Calculated properties

When Cs2NiMnBr6 in R-3m, No. 166 is calculated with r2SCAN+U+rVV10, the convex hull distance ΔE_hull is 19 meV/atom and the D_calc is 4.73 g cm⁻³.
We ran r2SCAN on ScPt3Ga2 in P6_3/mmc, No. 194 and found that its V/N is 16 A^3/atom.